Simulation summary

We ran DFT (LDA) on wurtzite AlN with Zn on 8.33% of the cation sites and Si on 8.33% of the cation sites ((0001) film at 0% biaxial strain, one quasi-random Al40Zn4Si4N48 cell) (remark: not checked against measurements) and found that its longitudinal sound speed along c at open circuit is 10.49 km/s.